Computed values

Cr5V3 [Im-3m, #229] by PET-OMat-S (machine-learned potential) -> bulk elastic modulus 213 GPa